DFT results

monoclinic BaHfSb₂O₈ (C2/m, #12)
functional: r²SCAN+D3(BJ)-ATM
average volume per atom: 16.8 Å3/atom